Simulation summary

Task: estimate the r2SCAN+rVV10 result for LaSb₃S₆ in P2₁/m.
Answer: nearest-neighbour Sb–S distance 2.45 angstrom and nearest-neighbour La–S distance 2.92 angstrom

Q: What does r2SCAN+U give for MnAm(SeO₃)₂Cl in P1̄?
A: The absolute local spin moment on Mn including SOC is 4.24 Bohr magnetons, the absolute local spin moment on Am including SOC is 5.30 Bohr magnetons and the total spin mag. moment incl. SO coupling is 10.83 μB per formula unit.

Q: What does DFT (r2SCAN) give for Sc4Pt2CuAu in R-3m?
A: The N(E_F) is 0.62 per eV per atom.

Task: estimate the DFT (r2SCAN) result for Rb in I4/mmm.
Answer: rubidium 4p occupation number per atom 6.0 and barycentre of the filled part of the Rb 4p band referenced to the Fermi energy -13.67 eV